According to PBEsol on rescaled r2SCAN geometries, O trapped at a vacancy of C in Ti2CN in I41/amd (remark: not checked against measurements; the lowest interstitial has a host atom off its site, which may take a high barrier to reach; in the undisturbed crystal it would dissolve less, bind to vacancies much more strongly and perhaps move faster; the lone vacancy reconstructs, with one N atom moved from its own site to a site of C) has a base-10 logarithm of the number of vacancies per host atom needed to bind half of the oxygen atoms at 100 °C of -67.0, a base-10 logarithm of the number of vacancies per host atom needed to bind half of the oxygen atoms at 400 °C of -37.0 and a base-10 logarithm of the number of vacancies per host atom needed to bind half of the oxygen atoms at 800 °C of -23.1.

According to PBEsol on rescaled r2SCAN geometries, O bound to the Si vacancy in VSi2 in No. 180 (remark: not checked against measurements) has a base-10 logarithm of the number of vacancies per host atom needed to bind half of the oxygen atoms at 100 °C of -27.0, a base-10 logarithm of the number of vacancies per host atom needed to bind half of the oxygen atoms at 400 °C of -15.1 and a base-10 logarithm of the number of vacancies per host atom needed to bind half of the oxygen atoms at 800 °C of -9.5.